compound & space group & functional & remark & energy of formation [eV/atom] \\
\hline
Fe$_5$PdNi$_6$ & Cmmm, #65 & DFT-LDA & doubtful: it includes the strain energy of another functional's geometry & -0.01 \\